Calculated properties

With GFN1-xTB (tight binding), we obtain for tungsten (W) (Im-3m) an isotropic shear modulus μ (Hill approximation) of 145.0 GPa, an E_VRH of 372.2 GPa, a stiffness matrix element C11 of 434.2 GPa, a stiffness matrix element C12 of 211.5 GPa, a stiffness matrix element C44 of 173.1 GPa and a VRH Poisson's ratio of 0.283. In experiments on W (Im-3m), the shear modulus is 160.6 GPa (293 K), the Young's modulus is 411 GPa (isotropic), the C11 is 501 GPa (bcc, single crystal, 298 K), the C12 is 204.53 GPa (bcc, single crystal, 300 K), the C44 is 160.7 GPa (single crystal, 300 K, adiabatic) and the Poisson's ratio is 0.284 (bcc). With PBE+D3(BJ), we obtain for Ga2TeSe (P-6m2) an isotropic shear modulus μ (Hill approximation) of 17.74 GPa, an E_VRH of 44.41 GPa, a stiffness matrix element C11 of 79.11 GPa, a stiffness matrix element C12 of 21.73 GPa, a stiffness matrix element C13 of 12.58 GPa and a stiffness matrix element C33 of 36.99 GPa. With GFN1-xTB (tight binding), we obtain for InGa3N4 (P3m1) an isotropic shear modulus μ (Hill approximation) of 44.59 GPa, an E_VRH of 115.3 GPa, a stiffness matrix element C11 of 154.1 GPa, a stiffness matrix element C12 of 62.09 GPa, a stiffness matrix element C13 of 53.39 GPa and a stiffness matrix element C33 of 190.1 GPa. Calculations on CsRbLu2Se4 (P1) with SevenNet-l3i5 (machine-learned potential) yield an isotropic shear modulus μ (Hill approximation) of 20.46 GPa, an E_VRH of 51.43 GPa, a highest phonon frequency at q = 0 for the cell used in the calculation of 165.4 1/cm and an energy difference ΔE with respect to the C2/m ordered configuration of 0.360 meV per atom. With GGA-PBE, we obtain for Mn2NiO3 (P-3m1) an isotropic shear modulus μ (Hill approximation) of 53.10 GPa, an E_VRH of 143.5 GPa, a stiffness matrix element C11 of 256.0 GPa, a stiffness matrix element C12 of 137.3 GPa, a stiffness matrix element C13 of 115.9 GPa and a stiffness matrix element C33 of 209.2 GPa. Calculations on B2 InRh (at the lattice parameters of ZrRh) with PET-MAD-S 1.6 (machine-learned potential) yield an isotropic shear modulus μ (Hill approximation) of 34.80 GPa, an E_VRH of 93.65 GPa, a stiffness matrix element C11 of 126.2 GPa, a stiffness matrix element C12 of 88.52 GPa, a stiffness matrix element C44 of 52.42 GPa and a VRH Poisson's ratio of 0.346. With MACE-MPA-0 (machine-learned potential), we obtain for BeHgZn2S4 (P3m1) an isotropic shear modulus μ (Hill approximation) of 28.43 GPa, an E_VRH of 74.88 GPa, a stiffness matrix element C11 of 101.7 GPa, a stiffness matrix element C12 of 51.27 GPa, a stiffness matrix element C13 of 40.36 GPa and a stiffness matrix element C33 of 150.5 GPa. With PET-OMAD-S (machine-learned potential), we obtain for Sc3Al2GaN6 (R3) an isotropic shear modulus μ (Hill approximation) of 63.98 GPa, an E_VRH of 169.3 GPa, a stiffness matrix element C11 of 259.7 GPa, a stiffness matrix element C12 of 118.3 GPa, a stiffness matrix element C13 of 120.9 GPa and a stiffness matrix element C33 of 202.7 GPa.